compound, case, method, remark, result
InGaZnO4 (R3m) with Br on 1.56% of the O sites (7.7×10²⁰ cm⁻³), "crystal with Ga and Zn in separate layers, periodic array of neutral dopants, site beside 1 Ga and 3 Zn, at the undoped r2SCAN lattice, no spin-orbit coupling", TASK on r2SCAN geometries, the same calculation in HSE06 missed its lab check, Fermi level position with respect to the valence band edge (EF − Ev) 3.646 eV; doping-induced increase in optical bandgap 0.978 eV; optical (conductivity) effective mass of electrons 0.392 m₀; bare free-carrier plasmon energy 1.64 eV
"hexagonal wurtzite-phase CdSe, space group P6₃mc (No. 186), with Ga on 6.25% of the Cd sites (1.1×10^21 cm^-3)", "ordered neutral dopants, r2SCAN+rVV10 lattice parameters of the pristine host, spin-orbit coupling neglected", LAK on r2SCAN geometries, the same calculation in HSE06 missed its lab check; the Fermi level is uncertain, Fermi level position with respect to the valence band edge (EF − Ev) 2.551 eV; doping-induced increase in optical bandgap 1.161 eV
P-4m2 phase of GaAlAs2 in which silicon substitutes for 12.5% of the aluminum atoms (1.4×10²¹ dopants per cm³), "non-SOC calculation, ordered alloy host at its undoped r2SCAN lattice constants, periodic neutral impurity array", HSE06 on r2SCAN geometries, this method missed its lab check; the sampled k-points may miss some valleys, Fermi level position with respect to the valence band edge (EF − Ev) 2.256 eV; doping-induced increase in optical bandgap 0.402 eV; optical (conductivity) effective mass of electrons 0.362 m₀; bare free-carrier plasmon energy 2.28 eV
F-doped MgZnO2 (Pmc2₁) with 1.56% of the O sites replaced by F (6.6×10²⁰ cm⁻³), "ordered alloy, periodic array of neutral dopants, site beside 2 Mg and 2 Zn, at the undoped r2SCAN lattice, site symmetry m, no spin-orbit coupling", LAK on r2SCAN geometries, "the same calculation in HSE06 missed its lab check; another form is close in energy, and other methods may prefer it", Fermi level position with respect to the valence band edge (EF − Ev) 3.518 eV; doping-induced increase in optical bandgap 0.669 eV; optical (conductivity) effective mass of electrons 0.448 m₀; bare free-carrier plasmon energy 1.43 eV
"Sb-doped Zn2SnO4 (P4122), 25% Sb_Sn, 3.1×10²¹ cm⁻³", "regularly spaced neutral dopants, constrained to the pristine r2SCAN cell, no SO coupling", r2SCAN meta-GGA, the same calculation in HSE06 missed its lab check, Fermi level position with respect to the valence band edge (EF − Ev) 3.553 eV; doping-induced increase in optical bandgap 1.547 eV; optical (conductivity) effective mass of electrons 0.636 m₀; bare free-carrier plasmon energy 2.59 eV
InGaZnO4 (R3m) with Nb on 4% of the Ga sites (4.9×10²⁰ cm⁻³), "crystal with Ga and Zn in separate layers, periodic array of neutral dopants, at the undoped r2SCAN lattice, site symmetry m, no spin-orbit coupling", LAK on r2SCAN geometries, the same calculation in HSE06 missed its lab check; the Fermi level is uncertain, Fermi level position with respect to the valence band edge (EF − Ev) 3.078 eV; doping-induced increase in optical bandgap 1.110 eV
"O-site-doped InGaZnO4 (R3m, I/(I + O) = 1.56 at.%, N_I = 7.7×10²⁰ cm⁻³)", "separate Ga and Zn layers, neutral dopants (periodic supercell), site neighbored by 1 Ga and 3 Zn, pristine r2SCAN lattice, spin-orbit coupling excluded", TASK on r2SCAN geometries, the same calculation in HSE06 missed its lab check, Fermi level position with respect to the valence band edge (EF − Ev) 3.606 eV; doping-induced increase in optical bandgap 0.938 eV; optical (conductivity) effective mass of electrons 0.386 m₀; bare free-carrier plasmon energy 1.65 eV
rutile-phase GeO2 (space group P42/mnm) with 1.04% of the O atoms replaced by F (7.5×10²⁰ cm⁻³), "regularly spaced neutral dopants, constrained to the pristine r2SCAN cell, no SO coupling", r2SCAN meta-GGA, the same calculation in HSE06 missed its lab check, Fermi level position with respect to the valence band edge (EF − Ev) 3.300 eV; doping-induced increase in optical bandgap 0.999 eV; optical (conductivity) effective mass of electrons 0.415 m₀; bare free-carrier plasmon energy 1.58 eV
CdTe (F-43m) with I on 6.25% of the Te sites (9.0×10²⁰ cm⁻³), "periodic array of neutral dopants, at the undoped r2SCAN+rVV10 lattice, no spin-orbit coupling", r2SCAN meta-GGA, the same calculation in HSE06 missed its lab check; the sampled k-points may miss some valleys, Fermi level position with respect to the valence band edge (EF − Ev) 2.349 eV; doping-induced increase in optical bandgap 1.276 eV; optical (conductivity) effective mass of electrons 0.374 m₀; bare free-carrier plasmon energy 1.82 eV
"InN:O (P63mc, [O] = 2.0×10²¹ cm⁻³, 6.25% of N sites)", "regularly spaced neutral dopants, constrained to the pristine r2SCAN cell, no SO coupling", r2SCAN meta-GGA, the same calculation in HSE06 missed its lab check, Fermi level position with respect to the valence band edge (EF − Ev) 1.929 eV; doping-induced increase in optical bandgap 2.128 eV; optical (conductivity) effective mass of electrons 0.576 m₀; bare free-carrier plasmon energy 2.19 eV
cubic ZnS (F-43m) with Al at 3.12% of the Zn positions and a dopant density of 8.0 × 10²⁰ /cm³, "regularly spaced neutral dopants, constrained to the pristine r2SCAN cell, no SO coupling", HSE06 on r2SCAN geometries, this method missed its lab check; the Fermi level is uncertain; the sampled k-points may miss some valleys, Fermi level position with respect to the valence band edge (EF − Ev) 4.331 eV; doping-induced increase in optical bandgap 1.075 eV
"Te-doped BAs (F-43m, 6.25% of As sites substituted, 2.3×10²¹ cm⁻³)", "regularly spaced neutral dopants, constrained to the pristine r2SCAN cell, no SO coupling", HSE06 on r2SCAN geometries, this method missed its lab check, Fermi level position with respect to the valence band edge (EF − Ev) 2.163 eV; optical (conductivity) effective mass of electrons 0.389 m₀; bare free-carrier plasmon energy 2.84 eV
"hexagonal wurtzite-phase CdSe, space group P6₃mc (No. 186), with Al on 6.25% of the Cd sites (1.1×10^21 cm^-3)", "ordered neutral dopants, r2SCAN+rVV10 lattice parameters of the pristine host, spin-orbit coupling neglected", LAK on r2SCAN geometries, the same calculation in HSE06 missed its lab check; the Fermi level is uncertain, Fermi level position with respect to the valence band edge (EF − Ev) 2.777 eV; doping-induced increase in optical bandgap 1.390 eV